Computed values

r2SCAN run on amorphous InGaZnO4 of low density (5.24 g/cm³), In atom (bonded to 5 O; 3.13 Å from the defect) at an O vacancy holding one H (charge +1; as H on metal; the missing O was bonded to 2 In and 1 Ga; nearest metals In at 2.0 Å, Ga at 2.0 Å, In at 2.1 Å, Ga at 3.0 Å and In at 3.5 Å) (remark: not checked against measurements; a learned potential made the glass; without the cell's charged background, about 0.2 eV higher per unit of positive charge; with the core hole its sign may differ) finished: initial-state In 1s binding-energy shift (relative to its element's mean in the defect-free film) = 0.54 eV, initial-state In 1s binding-energy shift (relative to the same atom without the defect) = 0.17 eV
r2SCAN+rVV10 run on silanol-terminated SiO2(101) in the α-cristobalite structure, αOH = 4.9 OH/nm² (single silanols only), reaction O-Hf(OEt)3* + H2O → O-Hf(OH)(OEt)2* + EtOH (co-reactant's ligand exchange; following O-H* + Hf(OEt)4 → O-Hf(OEt)3* + EtOH; the grafted Hf is bonded to one O and one OH of the surface), in-plane supercell area 1.63 nm² finished: Hf-O distance at the transition state (a bond that the reaction forms) = 2.17 Å, H-O distance at the transition state (a bond that the reaction forms, shorter of two) = 1.16 Å, H-O distance at the transition state (a bond that the reaction forms, longer of two) = 1.44 Å, O-H distance at the transition state (a bond that the reaction breaks, shorter of two) = 1.04 Å, O-H distance at the transition state (a bond that the reaction breaks, longer of two) = 1.25 Å, Hf-O distance at the transition state (a bond that the reaction breaks) = 2.18 Å
PBEsol on r2SCAN+rVV10 geometries run on a free-standing (001) film of 4 cation layers cut from polar orthorhombic (Pca21) Hf0.5Zr0.5O2, polar axis c, Hf and Zr in alternate planes, with 2 H2O taken up on each face and 1 × (H⁺ taken off on the positive face and H⁺ added on the negative face) per 26 Å² cell (remark: not checked against measurements; rough, as the bare film leaves this phase) finished: energy change from the bare film (per cell, taking up H2O, negative if favorable) = -5.772 eV
r2SCAN run on cubic Cu (Fm-3m, no. 225), F interstitial at the (111) intrinsic stacking fault (remark: not checked against measurements) finished: segregation energy (on the lowest site in the fault, negative if bound) = -0.270 eV
HSE06 ΔSCF on r2SCAN geometries run on Si, Zn–B complex (Zn(Si)–B(Si)), charge -1, atom: Si with 1 Zn at 2.33 Å and 3 Si at 2.33 to 2.36 Å, 2.3 Å from the defect (remark: such values missed their lab check; one k-point can split like atoms by about 0.3 eV; the frozen core may make Si's shifts 10 to 20% too large) finished: core-level Si 2p binding-energy shift (relative to the perfect crystal) = -0.98 eV
r2SCAN-D4/SMD//B3LYP-D4 run on Si–O bond cleavage in the titanium silicate cluster model Si(OH)3–OTi(OH)3 by F⁻ in aqueous solution, 3 added explicit waters, c(etchant) = 1 mol/L, along the associative path (remark: this method missed its lab check; includes the metal's uptake of water; the metal may hold too few waters; forms with a further bridge, which can be much lower, were left out) finished: Gibbs energy of the reactant complex relative to the separated reactants (25 °C) = -17.2 kJ/mol, Gibbs energy of the first transition state relative to the separated reactants (Si-F forms, 25 °C) = 24.5 kJ/mol, Gibbs energy of the intermediate relative to the separated reactants (adduct, 25 °C) = 2.7 kJ/mol, Gibbs energy of the second transition state relative to the separated reactants (Si-O breaks, 25 °C) = 34.0 kJ/mol, Gibbs energy of the product complex relative to the separated reactants (25 °C) = -1.5 kJ/mol
r2SCAN on HSE06 geometries run on monoclinic HfO2 (P21/c, no. 14), W substitutional on Hf, charge -2, spin 1, about C1 symmetry, nucleus: Hf with 7 O at 2.04 to 2.32 Å, 2.87 Å from the atom with the most spin (remark: this charge is never the stable one) finished: net spin on the atom (in its Voronoi cell) = -0.052 electrons
r2SCAN run on amorphous In-Ga-Zn oxide (In:Ga:Zn = 2:3:1), In atom (neighbours O at 2.12, 2.20, 2.22, 2.25, 2.28 and 2.33 Å; nearest metal Zn at 3.15 Å; 4.9 Å from the defect) at an O vacancy (charge +1; the missing O was bonded to 2 In and 2 Ga; nearest metals In at 2.0 Å, In at 2.4 Å, Ga at 2.4 Å, Ga at 2.7 Å and Zn at 3.1 Å) (remark: not checked against measurements; a learned potential made the glass; it may ionize in a larger cell; this method's Ga and In couplings were 30 to 70% too small in two measured radicals; the isotropic part lacks core polarization; this form is never the stable one in HSE06) finished: isotropic ¹¹⁵In hyperfine coupling = 150 MHz, principal ¹¹⁵In hyperfine value (smallest in size) = 149 MHz, principal ¹¹⁵In hyperfine value (middle in size) = 149 MHz, principal ¹¹⁵In hyperfine value (largest in size) = 153 MHz
r2SCAN-D4//PBE0-D3(BJ) run on gas-phase reaction AsH2(NMe2) → AsH3 + MeN=CH2 (remark: not checked against measurements) finished: reaction enthalpy at 298 K = 62.0 kJ/mol
r2SCAN run on Cu_i in amorphous La2O3, averaged over cells with only the lowest-energy site of each counted (remark: not checked against measurements; a learned potential made the glass) finished: transition level above valence band (+2/+1) = 0.50 eV
TASK run on an N dangling bond (backed by two Ga and one Al) near the interface of SiO2 on the polar faces of Al0.25Ga0.75N, 1.1 Å into the Al0.25Ga0.75N from interface 2, the N face, (000-1), of Al0.25Ga0.75N against SiO2 (remark: one site in one model; the same calculation in HSE06 failed its lab check on Si and SiC) finished: transition level above valence band of Al0.25Ga0.75N (0/-1) = 1.23 eV
r2SCAN run on excess Zn atom dissolved in P-doped SiO2 glass with P:Si of 1:8, 0 charge state, average over supercells (remark: the glass is a bond-switching model; an electronic state is unsure) finished: Bader charge of Zn (at the transition state of migration) = 0.57 e, net spin moment (at the transition state of migration) = 0 μB, distance from Zn to its nearest atom (at the transition state of migration) = 2.20 Å, strain energy of the glass (at the transition state of migration) = 2.58 eV
HSE06 ΔSCF on r2SCAN+rVV10 geometries run on bare AlN(10-10), surface Al atom (bonded to 3 N, and to Cl of the adsorbate; level with the adsorbate-free surface's top heavy atom) beside reacted AlMe2Cl (split into CH3AlCl (on Al and N) and CH3 (on Al)), coverage 1.08 per nm² (remark: its lab check passed, but had no case like this; its calibration, in a metal, may not carry over; other products may be lower) finished: core-level Al 2p3/2 binding energy (from the vacuum level of the adsorbate-free surface, calibrated to one measured line) = 78.09 eV
PBEsol run on ZrO2 (polar orthorhombic, No. 29) doped with Y and Nb on 6.25% and 6.25% of the cation sites respectively, uniform switching with polar-spacer interchange, (001) film, ε_biax = -2%, one quasirandom Zr28Y2Nb2O64 cell (remark: the same calculation in r2SCAN+rVV10 missed its lab check; real films switch at far lower fields) finished: intrinsic coercive field from the path's steepest slope (forward) = 9.0 MV/cm, intrinsic coercive field from the path's steepest slope (backward) = 9.8 MV/cm
PBE0-D3(BJ)//ωB97X-D3(BJ) run on gas-phase dissociative electron attachment e⁻ + ReO3Me → ReO2Me + O⁻ (remark: not checked against measurements) finished: thermochemical threshold energy at 0 K = 5.17 eV
scalar-relativistic r2SCAN run on an isolated pair of neutral Zn and Tl atoms, lowest electronic state found finished: highest occupied orbital energy (0.35 Å apart) = -3.61 eV, highest occupied orbital energy (0.4 Å apart) = -4.09 eV, highest occupied orbital energy (0.45 Å apart) = -4.05 eV, highest occupied orbital energy (0.5 Å apart) = -3.89 eV, highest occupied orbital energy (0.6 Å apart) = -4.13 eV, highest occupied orbital energy (0.7 Å apart) = -4.72 eV
r2SCAN + SOC + Boltzmann transport with a constant mean free path run on orthorhombic BaAl2Ge2 (Pnma, no. 62), geometry optimized at the r²SCAN level, axis convention b < a < c (remark: not checked against measurements; its Fermi surface is small, so slight doping could change this greatly) finished: transverse orbital magnetoresistance Δρ/ρ (averaged over three axes, with field times mean free path at 100 T nm) = 4.7 %, transverse orbital magnetoresistance Δρ/ρ (averaged over three axes, with field times mean free path at 1000 T nm) = 240 %, longitudinal orbital magnetoresistance Δρ/ρ (averaged over three axes, with field times mean free path at 100 T nm) = 0.73 %, longitudinal orbital magnetoresistance Δρ/ρ (averaged over three axes, with field times mean free path at 1000 T nm) = 8.0 %
ωB97M-V/SMD//B3LYP-D4 with no outer waters run on uncharged aqueous species [Ce(OH)3(H2O)3], distorted octahedron, spin multiplicity 2 finished: intrinsic atomic orbital charge on Ce = 1.31 e, mean intrinsic atomic orbital charge per water ligand = 0.13 e, mean intrinsic atomic orbital charge per hydroxide ligand = -0.56 e, intrinsic atomic orbital charge on the most positive H = 0.424 e, spin population on Ce = 1.02
optB88-vdW//rev-vdW-DF2 run on SiI2 adsorbed on the (10-12) facet of NbSi2 with Si as the terminating layer (remark: the same calculation in rev-vdW-DF2 missed its lab check; the surface itself rearranges; some starts fell apart, so it may be short-lived) finished: adsorption energy (negative if bound) = -2.29 eV, formation energy (against HI(g), SiH4(g) and H2(g)) = -2.42 eV
PBEsol run on cubic NiSi2 (Fm-3m, no. 225), randomly distributed substitutional B on Si sites, 5.8 defects per 100 lattice sites, i.e. 9% of the Si sublattice finished: density of states at the Fermi level = 0.28 states/(eV atom)
B2GP-PLYP-D3(BJ)//ωB97X-D3(BJ) run on dissociative electron capture by gaseous PClBr2 to give PBr2⁻ and atomic chlorine (remark: not checked against measurements) finished: thermochemical threshold energy at 0 K = 1.38 eV
r2SCAN+rVV10 run on SiH2(NEt2)2 adsorbed on β-Si3N4(0001) with 6.0 OH and 6.0 NH per nm², coverage 0.67 per nm², intact (remark: not checked against measurements; the surface is metastable, as it has a lower form) finished: adsorption energy (negative if bound) = -0.89 eV
ωB97M-V//ωB97X-D3(BJ) run on gaseous Co(NH2)(chd), name: amido(1,3-cyclohexadiene)cobalt (remark: a ground state's spin is unsure; spin-contaminated) finished: N 2p share of the orbital emptied by vertical ionization = 53 %, Co 3d share of the orbital emptied by vertical ionization = 25 %, C 2p share of the orbital emptied by vertical ionization = 17 %, root-mean-square radius of the orbital emptied by vertical ionization = 1.8 Å
LAK on r2SCAN geometries run on amorphous InGaZnO_x (In/Ga/Zn molar ratio 1/3/6), In atom (neighbours O at 2.09, 2.11, 2.13, 2.16 and 2.27 Å; nearest metal Ga at 2.94 Å; 3.9 Å from the defect) at an O vacancy (charge +1; the missing O was bonded to 2 Ga and 1 Zn; nearest metals Ga at 1.5 Å, Ga at 1.6 Å, Zn at 3.0 Å, Zn at 3.1 Å and Zn at 3.5 Å) (remark: a learned potential made the glass; this form is never the stable one in HSE06) finished: net s spin on the atom (in its PAW sphere) = 0.004 electrons, net p spin on the atom (in its PAW sphere) = 0.001 electrons, net d spin on the atom (in its PAW sphere) = 0.001 electrons